We ran PBEsol on interphase-boundary diffusion of Y along coincidence-matched Rh(111)/Al-terminated α-Al2O3(0001) (matched at 3:1 surface cells, rotated by 30°, Al2O3 strained by -2.2% and -2.2%) (remark: the same calculation in r2SCAN missed its lab check; an idealized interface; the cell's two interfaces act on each other across the thin layer) and found that its energy penalty for substitutional occupancy by Y relative to its most stable state there is 0.01 eV and its substitutional yttrium–rhodium vacancy pair energy relative to the most stable yttrium state there is 0.00 eV. When Y diffusion along the Σ11 (113)[1-10] symmetric tilt grain boundary in fcc Rh is calculated with PBEsol (remark: the same calculation in r2SCAN missed its lab check), the energy penalty for substitutional occupancy by Y relative to its most stable state there is 0.00 eV and the substitutional yttrium–rhodium vacancy pair energy relative to the most stable yttrium state there is 0.03 eV.